Calculated properties

MgZn2-type KAu2 (structure optimized with r2SCAN) was studied in r2SCAN with spin–orbit coupling, where its mean Fermi velocity vF equals 9.19 ×10⁵ m/s. Within PBEsol ΔSCF on r2SCAN geometries, Y substituting for Hf (Y_Hf) in HfSiO4 (I41/amd) (charge -1, atom: O with 1 Si at 1.60 Å, 1 Hf at 2.17 Å and 1 Y at 2.22 Å, 2.2 Å from the defect) (remark: such values missed their lab check) is found to have an O 1s binding energy shift with respect to the pristine bulk of -0.64 eV. Within transition-state theory on rev-vdW-DF2//r2SCAN+rVV10, HfCl4 adsorbed on a full inhibitor layer of pyrrole (bound by pyrrole → C4H4N* + ½ H2; 4.7 per nm²), less one molecule per cell, on bare W(110) (1.48 nm² cell) (remark: not checked against measurements; with estimated vibrations) is found to have an Arrhenius parameter Ea of molecular desorption at 250 °C of 1.16 eV, a log10 of the molecular desorption rate constant in s⁻¹ at 150 °C of 4.5, a log10 of the molecular desorption rate constant in s⁻¹ at 250 °C of 7.1 and a log10 of the molecular desorption rate constant in s⁻¹ at 350 °C of 8.9. Within rev-vdW-DF2, TiI4 adsorbed on the clean Cu(111) surface (not dissociated, surface concentration 1.14E14 cm-2) (remark: the same calculation in r2SCAN+rVV10 missed its lab check) is found to have an adsorbate binding energy Eb (more negative = stronger binding) of -2.38 eV. B2 MgAu was studied in DFT (r2SCAN) (remark: not checked against measurements), where its Mg s contribution to the projected density of states at the Fermi level equals 21 %, its Mg p contribution to the projected density of states at the Fermi level equals 21 %, its Au s contribution to the projected density of states at the Fermi level equals 19 %, its Au p contribution to the projected density of states at the Fermi level equals 29 % and its Au d contribution to the projected density of states at the Fermi level equals 10 %. antipolar Pbca-HfO2 with 6.25% of the host cations replaced by cerium (epitaxially strained to the (001) plane of the polar phase at -3% biaxial strain, in its own lowest-energy orientation, single Hf30Ce2O64 SQS) was studied in r2SCAN+rVV10, where its cell volume divided by the number of cation sites equals 32.95 Å3 and its mean in-plane stress (tensile positive) equals -4.1 GPa. The reaction APTES → Si(OEt)2(C3H8N)* + OEt* (APTES = (3-aminopropyl)triethoxysilane) on clean TiN(100) (1.16 nm² of surface per supercell) was studied in rev-vdW-DF2//r2SCAN+rVV10 (remark: not checked against measurements; the product is barely a minimum), where its reaction energy to the adsorbed products, relative to the separated reactants equals -1.74 eV. Within r2SCAN-D4//PBE0-D3(BJ), the gas-phase reaction Zr(vinyl)(NMe2)3 → ZrH(NMe2)3 + C2H2 (remark: not checked against measurements; the saddle lies below the separated products) is found to have a single-step barrier height in enthalpy at 298 K of 184.8 kJ/mol.